Simulation summary

optPBE-vdW predicts that Ag substituting for Ir in IrRhCoAl3 [P4mm] (1 in 4) has a substitution energy E_sub of 2.36 eV. DFT-PBEsol predicts that Al substituting for Zn in Mg2ZnBN3 [P63/mmc] (1 in 6) has a substitution energy E_sub of -0.69 eV. MACE-MPA-0 (machine-learned potential) gives Ge substituting for Ga in ScIrGa [Pnma] (1 in 8) a substitution energy E_sub of 0.02 eV. r2SCAN+D3(BJ)-ATM gives Ge at the Sb position in Cs2Ba3Cu2Sb2S10 [P-1] (1 of 4 replaced) a substitution energy E_sub of 0.55 eV. DFT-r2SCAN gives O substituting for P in CaCu4P2 [R-3m] (1 in 8) a substitution energy E_sub of -1.13 eV. r2SCAN+SOC predicts that Ta at the Nb position (site 2 of 3) in Nb5Ir4Zn [P4/mmm] (1 of 20 replaced) (remark: doubtful: it includes the strain energy of another functional's geometry) has a substitution energy E_sub of -0.10 eV. DFT-PBEsol predicts that S substituting for Se (site 1 of 3) in MgCu2SiSe4 [Pmn21] (1 in 16) has a substitution energy E_sub of -0.44 eV. DFT-r2SCAN gives Pt at the Pd position in B20 PdAl (1 of 16 replaced) a substitution energy E_sub of -0.46 eV. DFT-PBEsol predicts that Br at the S position in a sheet of TaSSe (1 of 12 replaced) has a substitution energy E_sub of -0.34 eV. PET-OMat-S (machine-learned potential) predicts that P at the Si position (site 3 of 4) in ordered Ge0.25Si0.75 [P-4m2] (1 of 24 replaced) has a substitution energy E_sub of 0.10 eV. PET-OMAD-S (machine-learned potential) gives Ga at the Pt position (site 1 of 2) in TiPt4Se10 [P-3m1] (1 of 12 replaced) (remark: doubtful: it includes the strain energy of another functional's geometry) a substitution energy E_sub of -0.11 eV. DFT-PBEsol predicts that Co substituting for Cu in Nb2Ni9Cu [P4/mmm] (1 in 4) has a substitution energy E_sub of 0.49 eV.